DFT results

[r²SCAN] W on Ga's site with added H near the interface of amorphous HfO2 on amorphous InGaZnO4, 6.1 Å into the amorphous InGaZnO4 from interface 1 (remark: one site in one model; one charge is only metastable; the glass itself may hold the carrier; includes a wider rearrangement of the stack; an unsure charge correction; not checked against measurements): transition level above valence band of amorphous InGaZnO4 (+4/+2) = 2.37 eV, transition level above valence band of amorphous InGaZnO4 (+3/+2) = 2.00 eV
[HSE06] AlN, Zn–H complex (Zn_Al–H_i), net spin 1 μB at charge +1 and 0 μB at charge 0: transition level above valence band (+1/0) = 0.09 eV, transition level below conduction band (+1/0) = 5.50 eV
[r²SCAN+rVV10] AlEt3 adsorbed on GaN(0001), with NH2 on three in four of the top Ga atoms and NH3 on the rest, coverage 0.95 per nm², intact (remark: the slab has an unscreened polarization field): net Bader charge on the adsorbate = 0.00 e, vacuum level shift on adsorption = 1.04 eV
[PBEsol on HSE06 geometries] rutile GeO2 (P42/mnm), Y on Ge's site, charge +1, spin 1, about C2v symmetry, nucleus: Ge with 6 O at 1.88 to 1.92 Å, 4.3 Å from the atom with the most spin, mean of 4 alike (remark: not a gapped ground state in this method): quadrupole coupling eQVzz/h of ⁷³Ge = 15.8 MHz, net spin on the atom (in its Voronoi cell) = -0.001 electrons